DFT results

gas-phase reaction SiH2Cl2 → SiCl2 + H2 by transition-state theory on r²SCAN-D4//PBE0-D3(BJ) with Lindemann falloff (remark: the same calculation in ωB97M-V missed its lab check on main-group rates) -> log10 of the rate constant in s⁻¹ (300 °C, in 100 Pa of N2) -13.2